First-principles data

Compound, Case, Theory, Remark, Result
the reaction RuF2* → RuF* + F* on Ru(0001), -, harmonic transition-state theory on r2SCAN+rVV10//rev-vdW-DF2, the same calculation in rev-vdW-DF2 missed its lab check on barriers, "log10 of the forward rate constant in s⁻¹ (200 °C) 11.1; log10 of the forward rate constant in s⁻¹ (300 °C) 11.5; log10 of the forward rate constant in s⁻¹ (400 °C) 11.7; log10 of the backward rate constant in s⁻¹ (300 °C, per site at unit coverages) 7.6"
step in which adsorbed CH2C(O)CHC(CH2)O and adsorbed O react to give adsorbed CH2C(O)CHC(CH)O and adsorbed OH on Mo(111), -, harmonic transition-state theory on RPBE//rev-vdW-DF2, -, "log10 of the forward rate constant in s⁻¹ (200 °C, per site at unit coverages) 1.0; log10 of the forward rate constant in s⁻¹ (300 °C, per site at unit coverages) 3.1; log10 of the forward rate constant in s⁻¹ (400 °C, per site at unit coverages) 4.6; log10 of the backward rate constant in s⁻¹ (300 °C, per site at unit coverages) 6.6"
CNH2(ads) → CNH(ads) + H(ads) on ε-TaN(10-11) (N termination), -, harmonic transition-state theory on rev-vdW-DF2, this method missed its lab check on barriers, "log10 of the forward rate constant in s⁻¹ (200 °C) 2.9; log10 of the forward rate constant in s⁻¹ (300 °C) 4.6; log10 of the forward rate constant in s⁻¹ (400 °C) 5.9; log10 of the backward rate constant in s⁻¹ (300 °C, per site at unit coverages) -3.4"
reaction Hhfac* → hfac* + H* on Rh(211), "Hhfac: hexafluoroacetylacetone (enol), hfac: hexafluoroacetylacetonate", harmonic transition-state theory on RPBE//rev-vdW-DF2, -, "log10 of the forward rate constant in s⁻¹ (200 °C) 4.3; log10 of the forward rate constant in s⁻¹ (300 °C) 5.8; log10 of the forward rate constant in s⁻¹ (400 °C) 7.0; log10 of the backward rate constant in s⁻¹ (300 °C, per site at unit coverages) 6.5; log10 of the reaction probability per collision from the gas (300 °C) -9.8"